formula, case, method, remark, result
5-layer stack of WSe2 in AbA BaB CbC BcB CbC stacking, "site letters run upward through the stack, cations lowercase and anions uppercase", optB86b-vdW, not checked against measurements, VBM energy with the top-side vacuum level set to zero -5.032 eV; E_CBM w.r.t. the vacuum above the top surface -3.979 eV
"stack of α-In2Se3 (fourfold side down), α-In2Se3 (fourfold side up) and α-In2Se3 (fourfold side down) (bottom to top) in AbBcA CaBbC AbBcA stacking", "site letters run upward through the stack, cations lowercase and anions uppercase", rev-vdW-DF2 with spin-orbit coupling, not checked against measurements, Γ-point valence band edge referenced to the upper vacuum level -6.381 eV; layer-projected weight of the valence band maximum (VBM) on layer 1 from the bottom 50 %; layer-projected weight of the valence band maximum (VBM) on layer 2 from the bottom 50 %; layer-projected weight of the valence band maximum (VBM) on layer 3 from the bottom 0.00 %; energy of the conduction band bottom at the zone centre with the top-side vacuum level set to zero -6.067 eV; layer-projected weight of the conduction band minimum (CBM) on layer 1 from the bottom 18 %
"1L H-WSTe (S-W-Te, S side down) on 1L MoSe2 in the AbA BaB configuration", "stacking notation starts at the bottom, capitals mark anions, common in-plane lattice imposed on the layers", optB86b-vdW, not checked against measurements, VBM energy with the top-side vacuum level set to zero -3.881 eV; E_CBM w.r.t. the vacuum above the top surface -3.226 eV
5-layer stack of BN in Ab Bc Ab Bc Cb stacking, "site letters run upward through the stack, cations lowercase and anions uppercase", optB86b-vdW, not checked against measurements, VBM energy with the top-side vacuum level set to zero -5.863 eV; E_CBM w.r.t. the vacuum above the top surface -1.678 eV
bilayer of MoSSe (S-Mo-Se from the bottom) in AbA CaC stacking, "site letters run upward through the stack, cations lowercase and anions uppercase", rev-vdW-DF2, not checked against measurements, VBM energy with the top-side vacuum level set to zero -4.694 eV; E_CBM w.r.t. the vacuum above the top surface -3.847 eV
bilayer of α-In2Se3-type Ga2Se3 (fourfold side down) on α-In2Se3-type Ga2Se3 (fourfold side up) in AcBbA BaAcB stacking, "site letters run upward through the stack, cations lowercase and anions uppercase", optB86b-vdW, not checked against measurements, VBM energy with the top-side vacuum level set to zero -6.137 eV; E_CBM w.r.t. the vacuum above the top surface -5.390 eV
an antiparallel bilayer of SnSe2 on GaSe in AbbA CbA stacking, "sites lettered from the bottom, anions in capitals, strained to a common lattice", rev-vdW-DF2 with spin-orbit coupling, not checked against measurements, "valence band maximum with respect to the top-side vacuum level, at 0.21 of the Γ→K distance -5.859 eV; layer-projected weight of the valence band maximum (VBM) on layer 1 from the bottom 76 %; layer-projected weight of the valence band maximum (VBM) on layer 2 from the bottom 24 %; CB edge position (M point) vs. top vacuum level -5.399 eV; layer-projected weight of the conduction band minimum (CBM) on layer 1 from the bottom 6 %; layer-projected weight of the conduction band minimum (CBM) on layer 2 from the bottom 94 %"
4-layer stack of InSe in AbbA CaaC BccB CbbC stacking, "site letters run upward through the stack, cations lowercase and anions uppercase", rev-vdW-DF2, not checked against measurements, VBM energy with the top-side vacuum level set to zero -5.634 eV; E_CBM w.r.t. the vacuum above the top surface -5.026 eV
a 4-layer stack of H-MoTe2 in AbA BcB AbA BaB stacking, "sites lettered from the bottom, anions in capitals", rev-vdW-DF2, not checked against measurements, VBM energy with the top-side vacuum level set to zero -4.970 eV; E_CBM w.r.t. the vacuum above the top surface -4.143 eV
R-stacked bilayer of trigonal prismatic MoS2 with the top-layer anions directly above the bottom-layer metal atoms, "biaxial strain of +2%, stacking sequence read from the bottom up, capital letters denote anions", HSE06 on r2SCAN+rVV10 geometries, not checked against measurements, Γ-point valence band edge referenced to the upper vacuum level -5.858 eV; layer-projected weight of the valence band maximum (VBM) on layer 1 from the bottom 46 %; layer-projected weight of the valence band maximum (VBM) on layer 2 from the bottom 54 %; CBM energy at the K point referenced to the top-surface vacuum level -4.636 eV; layer-projected weight of the conduction band minimum (CBM) on layer 1 from the bottom 100 %; layer-projected weight of the conduction band minimum (CBM) on layer 2 from the bottom 0.00 %
a 4-layer stack of MoSe2 in AbA BcB CbC BcB stacking, "sites lettered from the bottom, anions in capitals", optB86b-vdW, not checked against measurements, VBM energy with the top-side vacuum level set to zero -5.217 eV; E_CBM w.r.t. the vacuum above the top surface -4.258 eV
"a stack of MoS2, MoS2 and WS2 (bottom to top) in AbA BcB CbC stacking", "sites lettered from the bottom, anions in capitals, strained to a common lattice", optB86b-vdW, not checked against measurements, VBM energy with the top-side vacuum level set to zero -5.518 eV; E_CBM w.r.t. the vacuum above the top surface -4.412 eV
R-stacked bilayer of trigonal prismatic WS2 with the top-layer anions directly above the bottom-layer metal atoms, "site letters run upward through the stack, cations lowercase and anions uppercase", r2SCAN+rVV10, not checked against measurements, Γ-point valence band edge referenced to the upper vacuum level -5.553 eV; layer-projected weight of the valence band maximum (VBM) on layer 1 from the bottom 46 %; layer-projected weight of the valence band maximum (VBM) on layer 2 from the bottom 54 %; CBM energy at the K point referenced to the top-surface vacuum level -4.040 eV; layer-projected weight of the conduction band minimum (CBM) on layer 1 from the bottom 100 %; layer-projected weight of the conduction band minimum (CBM) on layer 2 from the bottom 0.00 %
van der Waals stack of two oppositely oriented ZrSe2 monolayers in the AbC AcB arrangement, "biaxial strain of -2%, stacking sequence read from the bottom up, capital letters denote anions", DFT (LDA), "not checked against measurements; rough, as the gap is nearly or fully closed", VBM energy with the top-side vacuum level set to zero -5.401 eV; E_CBM w.r.t. the vacuum above the top surface -5.495 eV
1L-SnTe in the SnS-type phase, "with +2% biaxial strain applied, after relaxing an initially polar structure", r2SCAN+rVV10, not checked against measurements, valence band maximum relative to the vacuum above (at 0.80 of the way from Γ to X) -4.505 eV; conduction band minimum relative to the vacuum above (at 0.80 of the way from Γ to X) -3.418 eV
"trilayer with MoSe2 as the bottom and middle layers, WSe2 as the top layer and AbA CaC AcA stacking order", "stacking notation starts at the bottom, capitals mark anions, common in-plane lattice imposed on the layers", r2SCAN+rVV10, not checked against measurements, Γ-point valence band edge referenced to the upper vacuum level -5.210 eV; layer-projected weight of the valence band maximum (VBM) on layer 1 from the bottom 18 %; layer-projected weight of the valence band maximum (VBM) on layer 2 from the bottom 54 %; layer-projected weight of the valence band maximum (VBM) on layer 3 from the bottom 28 %; CBM at 0.56 of Γ→K vs. vacuum (top surface) -3.989 eV; layer-projected weight of the conduction band minimum (CBM) on layer 1 from the bottom 28 %
1L-NbOBr2 in the NbOI2-type phase, "at -2% strain along the halogen-bridged axis with the other axis held, relaxed from a polar start", r2SCAN+rVV10, not checked against measurements, valence band maximum relative to the vacuum above (at 0.58 of the way from X to S) -6.027 eV; CBM energy at the Y point referenced to the top-surface vacuum level -4.869 eV
a bilayer of α-In2Se3-type In2S3 (fourfold side down) in AbBcA BaAcB stacking, "sites lettered from the bottom, anions in capitals", DFT (LDA), "not checked against measurements; rough, as the gap is nearly or fully closed; a layer's own planes slip at some shifts, so it may keep its form only by symmetry", VBM energy with the top-side vacuum level set to zero -7.172 eV; E_CBM w.r.t. the vacuum above the top surface -7.212 eV
single-layer ZrSe2 stacked on polar single-layer Ga2Se3 with the α-In2Se3 structure, "ZrSe2 (1×1) on the four-coordinate face of the polar monolayer (1×1), the latter strained to match and polarized toward the interface", HSE06 on r2SCAN+rVV10 geometries, not checked against measurements, valence band edge relative to the vacuum level above the top surface (at 0.29 of the distance from Γ to M) -5.374 eV; layer-projected weight of the valence band maximum (VBM) on layer 1 from the bottom 100 %; layer-projected weight of the valence band maximum (VBM) on layer 2 from the bottom 0.00 %; CB edge position (M point) vs. top vacuum level -5.016 eV; layer-projected weight of the conduction band minimum (CBM) on layer 1 from the bottom 1 %; layer-projected weight of the conduction band minimum (CBM) on layer 2 from the bottom 99 %
an antiparallel bilayer of PtS2 in AbC AcB stacking, "at -2% biaxial strain, sites lettered from the bottom, anions in capitals", optB86b-vdW, not checked against measurements, VBM energy with the top-side vacuum level set to zero -5.953 eV; E_CBM w.r.t. the vacuum above the top surface -4.800 eV
1L-GeSe in the SnS-type phase, "with +4% biaxial strain applied, after relaxing an initially polar structure", DFT-PBEsol, not checked against measurements, VBM energy with the top-side vacuum level set to zero -4.915 eV; E_CBM w.r.t. the vacuum above the top surface -3.714 eV
an antiparallel bilayer of SnS2 on GaS in AbbA CbA stacking, "sites lettered from the bottom, anions in capitals, strained to a common lattice", rev-vdW-DF2 with spin-orbit coupling, not checked against measurements, "valence band maximum with respect to the top-side vacuum level, at 0.24 of the Γ→K distance -6.321 eV; layer-projected weight of the valence band maximum (VBM) on layer 1 from the bottom 89 %; layer-projected weight of the valence band maximum (VBM) on layer 2 from the bottom 11 %; CB edge position (M point) vs. top vacuum level -5.395 eV; layer-projected weight of the conduction band minimum (CBM) on layer 1 from the bottom 3 %; layer-projected weight of the conduction band minimum (CBM) on layer 2 from the bottom 97 %"
AbbA CbA-stacked antiparallel heterobilayer of PtS2 on GaS, "stacking notation starts at the bottom, capitals mark anions, common in-plane lattice imposed on the layers", rev-vdW-DF2 with spin-orbit coupling, not checked against measurements, "valence band maximum with respect to the top-side vacuum level, at 0.27 of the Γ→K distance -6.163 eV; layer-projected weight of the valence band maximum (VBM) on layer 1 from the bottom 37 %; layer-projected weight of the valence band maximum (VBM) on layer 2 from the bottom 63 %; vacuum-aligned CBM (top-side vacuum, 0.46 of the way from Γ to M) -4.797 eV; layer-projected weight of the conduction band minimum (CBM) on layer 1 from the bottom 4 %; layer-projected weight of the conduction band minimum (CBM) on layer 2 from the bottom 96 %"
van der Waals stack of two oppositely oriented HfSe2 monolayers in the AbC AcB arrangement, "4 GPa out-of-plane compression, bottom-to-top site notation, anions capitalized", r2SCAN+rVV10, not checked against measurements, Γ-point valence band edge referenced to the upper vacuum level -5.834 eV; layer-projected weight of the valence band maximum (VBM) on layer 1 from the bottom 68 %; layer-projected weight of the valence band maximum (VBM) on layer 2 from the bottom 32 %; CB edge position (M point) vs. top vacuum level -4.955 eV; layer-projected weight of the conduction band minimum (CBM) on layer 1 from the bottom 19 %; layer-projected weight of the conduction band minimum (CBM) on layer 2 from the bottom 81 %
5-layer stack of GaS in AbbA CaaC AbbA CaaC AbbA stacking, "site letters run upward through the stack, cations lowercase and anions uppercase", r2SCAN+rVV10, not checked against measurements, Γ-point valence band edge referenced to the upper vacuum level -5.924 eV; layer-projected weight of the valence band maximum (VBM) on layer 1 from the bottom 8 %; layer-projected weight of the valence band maximum (VBM) on layer 2 from the bottom 25 %; layer-projected weight of the valence band maximum (VBM) on layer 3 from the bottom 34 %; layer-projected weight of the valence band maximum (VBM) on layer 4 from the bottom 25 %; layer-projected weight of the valence band maximum (VBM) on layer 5 from the bottom 8 %
an antiparallel bilayer of PtSe2 on ZrS2 in AbC BaC stacking, "sites lettered from the bottom, anions in capitals, strained to a common lattice", rev-vdW-DF2 with spin-orbit coupling, "not checked against measurements; rough, as the gap is nearly or fully closed", Γ-point valence band edge referenced to the upper vacuum level -5.622 eV; layer-projected weight of the valence band maximum (VBM) on layer 1 from the bottom 0.00 %; layer-projected weight of the valence band maximum (VBM) on layer 2 from the bottom 100 %; CB edge position (M point) vs. top vacuum level -5.537 eV; layer-projected weight of the conduction band minimum (CBM) on layer 1 from the bottom 99 %; layer-projected weight of the conduction band minimum (CBM) on layer 2 from the bottom 1 %
single MoSe2 sheet placed on a single polar sheet of CuBiP2Se6, "MoSe2 (2×2) on the copper side of the polar monolayer (1×1), the latter strained to match and polarized toward the interface", rev-vdW-DF2, not checked against measurements, VBM energy with the top-side vacuum level set to zero -5.539 eV; E_CBM w.r.t. the vacuum above the top surface -4.390 eV